Simulation summary

La5Y3Sb8 in R-3m
functional: r2SCAN meta-GGA
enthalpy of formation: -1.48 eV per atom

Zr3RuZn2 in I4/mmm, I4/mmm ordering, 67% unlike pairs
functional: HSE06 hybrid DFT
remark: doubtful: it includes the strain energy of another functional's geometry
enthalpy of formation: -0.41 eV per atom

Co5Al6 in Immm
functional: r²SCAN+rVV10
enthalpy of formation: -0.47 eV per atom

ZrRuSi in Pnma
functional: vdW-DF-cx
remark: doubtful: it includes the strain energy of another functional's geometry
enthalpy of formation: -0.92 eV per atom

MoRu5 in Cmmm
functional: SevenNet-l3i5 (machine-learned potential)
enthalpy of formation: 0.04 eV per atom

Hf3VCo4 in P4/mmm
functional: DFT-LDA
remark: doubtful
enthalpy of formation: -0.30 eV per atom

Cd4S3Te in Cmmm
functional: DFT (PBEsol)
enthalpy of formation: -0.41 eV per atom

W3VTe8 in P-6m2
functional: HSE06 hybrid DFT
remark: doubtful: it includes the strain energy of another functional's geometry
enthalpy of formation: -0.20 eV per atom

Mg4LaGe3 in P4/mmm
functional: DFT (PBEsol)
enthalpy of formation: -0.44 eV per atom

TiMoCN in R3m
functional: HSE06 hybrid DFT
remark: doubtful: it includes the strain energy of another functional's geometry
enthalpy of formation: -0.79 eV per atom

BaVCoP2 in I-4m2
functional: r2SCAN meta-GGA
remark: doubtful
enthalpy of formation: -0.93 eV per atom

Pt5Rh2Al7 in Cmmm
functional: PET-OMat-S (machine-learned potential)
enthalpy of formation: -0.98 eV per atom